{"compound": "Ge2SnTe4", "space_group": "C2/m, No. 12", "method": "r²SCAN", "formation enthalpy [eV per atom]": -0.1}
{"compound": "CaMgN2Rh2", "space_group": "Fmmm, No. 69", "method": "MS-B86bl", "density of states N(E) averaged over approximately E_F ± 0.4 eV [states/eV per atom]": 0.408, "mixing enthalpy with respect to P42/mmc CaRhN and P42/mmc MgRhN [meV atom⁻¹]": 21.92}
{"compound": "AsIMgZn", "space_group": "R-3m, No. 166", "method": "LDA", "remark": "doubtful: it includes the strain energy of another functional's geometry", "formation enthalpy [eV per atom]": -0.7}
{"compound": "RuZnGa2", "space_group": "P4/mmm", "method": "LDA (VWN)", "density of states N(E) averaged over approximately E_F ± 0.2 eV [states/eV per atom]": 0.513, "mean magnitude of the group velocity on the Fermi surface [10⁵ m/s]": 4.720}